DFT results

compound; space group; case; theory; result
CaSc2Te4; P2/m; hydrogen interstitial defect (H_i); the study of a defect (r²SCAN+rVV10, against HSE06's band edges); defect formation energy at mid-gap under the most favorable growth conditions 1.60 eV
InGaAl2Sb4; I-42m; hydrogen interstitial defect (H_i); the study of a defect (r²SCAN, against HSE06's band edges); defect formation energy at mid-gap under the most favorable growth conditions 1.87 eV
ordered CdSe0.75S0.25; P-43m; bromine dopant on a selenium site (Br_Se); the study of a defect (r²SCAN, against HSE06's band edges); defect formation energy at mid-gap under the most favorable growth conditions -0.38 eV
Ca3Sc4O9; C2/m; interstitial Cu; the study of a defect (r²SCAN, against HSE06's band edges); "defect formation energy at mid-gap under the most favorable growth conditions 1.75 eV; Cu_i formation energy (E_F at midgap, elemental Cu reference) 1.75 eV"
ZnTa2O6; P42/mnm; ruthenium interstitial defect (Ru_i); the study of a defect (r²SCAN, against HSE06's band edges); "defect formation energy at mid-gap under the most favorable growth conditions 1.57 eV; Ru_i formation energy (E_F at midgap, elemental Ru reference) 1.57 eV"
Cu3BS3; Pnma; phosphorus dopant on a sulfur site (P_S); the study of a defect (r²SCAN+rVV10, against HSE06's band edges); defect formation energy at mid-gap under the most favorable growth conditions 0.94 eV
YOF; Pnma; sodium interstitial defect (Na_i); the study of a defect (r²SCAN, against HSE06's band edges, with one trapped carrier's self-interaction removed); "defect formation energy at mid-gap under the most favorable growth conditions 2.44 eV; Na_i formation energy (E_F at midgap, elemental Na reference) 2.44 eV"
wurtzite BeO; P63mc; neon interstitial defect (Ne_i); the study of a defect (r²SCAN, against HSE06's band edges); "defect formation energy at mid-gap under the most favorable growth conditions 7.24 eV; interstitial E_f at E_F = E_g/2 (elemental chemical potential) 7.24 eV"
CaSnTe2; P-3m1; hydrogen interstitial defect (H_i); the study of a defect (r²SCAN, against HSE06's band edges); defect formation energy at mid-gap under the most favorable growth conditions 1.63 eV
Mg6AsPN2; Imm2; Se on As's site; the study of a defect (r²SCAN+rVV10, against HSE06's band edges); defect formation energy at mid-gap under the most favorable growth conditions -0.06 eV
HfSeS; P3m1; chlorine dopant on a sulfur site (Cl_S); the study of a defect (r²SCAN+rVV10, against HSE06's band edges); defect formation energy at mid-gap under the most favorable growth conditions -0.15 eV
Ba2P7Br; P21/m; hydrogen interstitial defect (H_i); the study of a defect (r²SCAN, against HSE06's band edges); "defect formation energy at mid-gap under the most favorable growth conditions 1.32 eV; formation energy of interstitial H⁺ with the Fermi level at the valence band maximum 0.17 eV"